dissociative ionization of gaseous TaOCl₃ into TaOCl₂ + Cl⁺ + 2 e⁻ by electron impact | ωB97M-V//ωB97X-D3(BJ) (remark: not checked against measurements) | thermochemical reaction threshold ΔE(0 K): 17.82 eV
dissociative electron attachment to gas-phase PFBr₂ yielding F⁻ and PBr₂ | r²SCAN-D4//ωB97X-D3(BJ) (remark: not checked against measurements) | thermochemical reaction threshold ΔE(0 K): 1.52 eV
dissociative ionization of gaseous POBr₃ into PBr₃ + O⁺ + 2 e⁻ by electron impact | CCSD(T)//ωB97X-D3(BJ) (remark: not checked against measurements) | thermochemical reaction threshold ΔE(0 K): 18.58 eV
gas-phase dissociative electron attachment e⁻ + C6H5Br → C6H4Br (SMILES Brc1[c]cccc1) + H⁻, parent molecule: bromobenzene | r²SCAN-D4//ωB97X-D3(BJ) (remark: not checked against measurements) | thermochemical reaction threshold ΔE(0 K): 3.94 eV
gas-phase dissociative ionization e⁻ + SnMe3(OSiH3) → SnMe2(OSiH3)⁺ + CH3 + 2 e⁻ | B2GP-PLYP-D3(BJ)//ωB97X-D3(BJ) (remark: not checked against measurements) | thermochemical reaction threshold ΔE(0 K): 9.56 eV
the gas-phase ion-pair formation e⁻ + Se(NH2)(OiPr) → Se(OiPr)⁺ + NH2⁻ + e⁻ | PBE0-D3(BJ)//ωB97X-D3(BJ) (remark: not checked against measurements) | thermochemical reaction threshold ΔE(0 K): 10.31 eV
gas-phase dissociative ionization e⁻ + PH2Et → PHEt⁺ (rearranged) + H + 2 e⁻ | r²SCAN-D4//ωB97X-D3(BJ) (remark: not checked against measurements) | thermochemical reaction threshold ΔE(0 K): 11.30 eV
dissociative electron ionisation of an isolated SiF₃(OAc) molecule into SiF₂(OAc)⁺, atomic fluorine and 2 outgoing electrons | r²SCAN-D4//ωB97X-D3(BJ) (remark: not checked against measurements) | thermochemical reaction threshold ΔE(0 K): 13.35 eV
gas-phase dissociative ionization e⁻ + AsMe2Ph → AsMe2 + Ph⁺ + 2 e⁻ | r²SCAN-D4//ωB97X-D3(BJ) (remark: not checked against measurements) | thermochemical reaction threshold ΔE(0 K): 11.19 eV
reaction Ru(CO)₂(g) + e⁻ → Ru(CO)⁻(g) + CO⁺(g) + e⁻ | ωB97M-V//ωB97X-D3(BJ) (remark: not checked against measurements) | thermochemical reaction threshold ΔE(0 K): 14.82 eV
gas-phase ion-pair formation e⁻ + AlMe(CF3) → Al(CF3)⁺ + CH3⁻ + e⁻ | B2GP-PLYP-D3(BJ)//ωB97X-D3(BJ) (remark: not checked against measurements) | thermochemical reaction threshold ΔE(0 K): 10.49 eV
Zr⁻ production from gas-phase ZrS by electron attachment with S atom loss | r²SCAN-D4//ωB97X-D3(BJ) (remark: not checked against measurements; a ground state's spin is unsure; an atom's spin-orbit lowering may be too small) | thermochemical reaction threshold ΔE(0 K): 5.19 eV
the gas-phase dissociative ionization e⁻ + WHCl3 → WCl3⁺ + H + 2 e⁻ | ωB97M-V//ωB97X-D3(BJ) (remark: not checked against measurements; a ground state's spin is unsure) | thermochemical reaction threshold ΔE(0 K): 11.13 eV
gas-phase dissociative ionization e⁻ + Se(iPr) → Se⁺ + iPr + 2 e⁻ | ωB97M-V//ωB97X-D3(BJ) (remark: not checked against measurements) | thermochemical reaction threshold ΔE(0 K): 12.24 eV
Fe⁺ + O₂CH + 2e⁻ product channel in the electron ionization of gas-phase Fe(O₂CH) | ωB97M-V//ωB97X-D3(BJ) (remark: not checked against measurements; a ground state's spin is unsure) | thermochemical reaction threshold ΔE(0 K): 11.67 eV
Y⁺ + NH₂ + 2e⁻ product channel in the electron ionization of gas-phase Y(NH₂) | r²SCAN-D4//ωB97X-D3(BJ) (remark: not checked against measurements; a ground state's spin is unsure) | thermochemical reaction threshold ΔE(0 K): 10.08 eV
dissociative ionization of gaseous YI₂(OH) into YI(OH) + I⁺ + 2 e⁻ by electron impact | r²SCAN-D4//ωB97X-D3(BJ) (remark: not checked against measurements; includes a large, rough spin-orbit shift) | thermochemical reaction threshold ΔE(0 K): 14.30 eV
the gas-phase dissociative ionization e⁻ + CH2(SiH3)2 → SiH3CH2SiH2 + H⁺ + 2 e⁻, parent molecule: 1,3-disilapropane | PBE0-D3(BJ)//ωB97X-D3(BJ) (remark: not checked against measurements) | thermochemical reaction threshold ΔE(0 K): 17.33 eV
electron-impact ionization of SnH₂(PH₃)(g) with fragmentation (ion: SnH₂⁺ as weakly associated fragments, neutral: PH₃, outgoing electrons: 2) | PBE0-D3(BJ)//ωB97X-D3(BJ) (remark: not checked against measurements) | thermochemical reaction threshold ΔE(0 K): 8.47 eV
gas-phase dissociative electron attachment e⁻ + HfCp2Cl → HfCpCl⁻ + Cp | B2GP-PLYP-D3(BJ)//ωB97X-D3(BJ) (remark: not checked against measurements) | thermochemical reaction threshold ΔE(0 K): 4.03 eV
the gas-phase dissociative electron attachment e⁻ + HfCl3(OAc) → HfCl2(OAc)⁻ + Cl | ωB97M-V//ωB97X-D3(BJ) (remark: not checked against measurements) | thermochemical reaction threshold ΔE(0 K): 4.12 eV
reaction TaF₅(OH₂)(g) + e⁻ → TaF₄(OH₂)⁻(g, weakly bound fragment complex) + F(g) | B2GP-PLYP-D3(BJ)//ωB97X-D3(BJ) (remark: not checked against measurements) | thermochemical reaction threshold ΔE(0 K): 4.60 eV
gas-phase ion-pair formation e⁻ + Si(allyl)F3 → SiF3⁻ + allyl⁺ + e⁻ | B2GP-PLYP-D3(BJ)//ωB97X-D3(BJ) (remark: not checked against measurements) | thermochemical reaction threshold ΔE(0 K): 9.23 eV
gas-phase dissociative ionization e⁻ + SiEt(OMe)2 → SiEt(OMe)⁺ + OCH3 + 2 e⁻ | B2GP-PLYP-D3(BJ)//ωB97X-D3(BJ) (remark: not checked against measurements) | thermochemical reaction threshold ΔE(0 K): 11.03 eV